DFT results

When W2MoAl3N6 (P3m1) is calculated with r2SCAN meta-GGA, the electronic DOS in a window of about ±0.4 eV centered on the Fermi energy is 0.280 states/eV per atom, the spin polarization around the Fermi energy is -26.49 % and the maximum local spin moment is 0.333 Bohr magnetons.

We ran DFT (PBEsol) on the barium ruthenium rhodium phosphide BaRuRhP2 (No. 119) and found that its electronic DOS in a window of about ±0.4 eV centered on the Fermi energy is 0.400 states/eV per atom.

When permingeatite (Cu3SbSe4) is calculated with HSE06 hybrid DFT, the electronic DOS in a window of about ±0.4 eV centered on the Fermi energy is 0.120 states/eV per atom.

When tetrataenite (NiFe) is calculated with r2SCAN+rVV10, the electronic DOS in a window of about ±0.4 eV centered on the Fermi energy is 0.612 states/eV per atom, the spin polarization around the Fermi energy is -56.61 % and the maximum local spin moment is 2.943 Bohr magnetons. Experimentally, Fe0.5Ni0.5 (alloy, Fm-3m) has an ordered moment of 2.6 μB (for Fe, neutron diffraction and magnetometry).

We ran M11-L on neutral interstitial Pt in zirconium platinum arsenide ZrPt5As (No. 123) (28-atom cell) and found that its electronic DOS in a window of about ±0.4 eV centered on the Fermi energy is 0.336 states/eV per atom.

When N substituting for C in Hf4AuC2S (P-6m2) (1 in 8) is calculated with r2SCAN+SOC, the electronic DOS in a window of about ±0.4 eV centered on the Fermi energy is 0.401 states/eV per atom.

We ran DFT-LDA on the vanadium tin selenide V3SnSe8 (No. 164) and found that its electronic DOS in a window of about ±0.4 eV centered on the Fermi energy is 0.825 states/eV per atom, its spin polarization around the Fermi energy is 50.39 % and its maximum local spin moment is 0.984 Bohr magnetons.

When Pt5Ni3 intermetallic (No. 123) is calculated with MN15-L, the electronic DOS in a window of about ±0.4 eV centered on the Fermi energy is 1.063 states/eV per atom, the spin polarization around the Fermi energy is -67.60 % and the maximum local spin moment is 1.101 Bohr magnetons.

We ran r2SCAN meta-GGA on a neutral Ta vacancy in TaNb6 intermetallic (No. 139) (35-atom cell) and found that its electronic DOS in a window of about ±0.4 eV centered on the Fermi energy is 1.303 states/eV per atom.

When MgAuIn (P-62m) is calculated with optB88-vdW, the electronic DOS in a window of about ±0.4 eV centered on the Fermi energy is 0.306 states/eV per atom.

When Ag substituting for Cu in LaNi4Cu intermetallic (No. 216) (1 in 4) is calculated with HSE06 hybrid DFT, the electronic DOS in a window of about ±0.4 eV centered on the Fermi energy is 0.571 states/eV per atom.

We ran MN15-L on ZnPbS2 (P4/mmm) and found that its electronic DOS in a window of about ±0.4 eV centered on the Fermi energy is 0.154 states/eV per atom.

When CaF2-type PtAl2 is calculated with HSE06 hybrid DFT, the electronic DOS in a window of about ±0.4 eV centered on the Fermi energy is 0.339 states/eV per atom.

When Ga substituting for In in Pd2Au3In intermetallic (No. 70) (25% Ga) is calculated with r2SCAN+SOC, the electronic DOS in a window of about ±0.4 eV centered on the Fermi energy is 0.341 states/eV per atom.

When Ga substituting for Zn in La13Zn2 intermetallic (No. 2) (1 in 4) is calculated with r2SCAN+SOC, the electronic DOS in a window of about ±0.4 eV centered on the Fermi energy is 1.322 states/eV per atom.

When neutral N at an interstitial site in Ta8Mo intermetallic (No. 139) (27-atom cell) is calculated with r2SCAN meta-GGA (remark: doubtful), the electronic DOS in a window of about ±0.4 eV centered on the Fermi energy is 0.996 states/eV per atom.